Simulation summary

HSE06 on r2SCAN geometries predicts that an O atom (bonded to 4 In; 2.63 Å from the defect) at an O vacancy holding two H (charge +2; as one H on metal and a hydroxyl; the missing O was bonded to 3 In; nearest metals In at 1.9 Å, In at 2.2 Å, In at 2.7 Å, In at 3.1 Å and In at 3.3 Å) in a-InZnO (In:Zn = 5:1) (remark: such values missed their lab check; a learned potential made the glass) has an oxygen-17 quadrupolar coupling C_Q of 1.71 MHz.
HSE06 on r2SCAN geometries predicts that an O atom (bonded to 2 In and 2 Zn; 2.94 Å from the defect) at interstitial H (charge -1; as a hydroxyl; nearest metals Zn at 2.4 Å, Zn at 2.7 Å, Zn at 2.7 Å, In at 2.8 Å and In at 2.9 Å) in a-InZnO (In:Zn = 2:1) (remark: such values missed their lab check; a learned potential made the glass; it may ionize in a larger cell; metals trap two of the electrons, and in HSE06 such forms are almost never as stable as charge +1; includes a lasting rearrangement of the glass) has an oxygen-17 quadrupolar coupling C_Q of -3.27 MHz.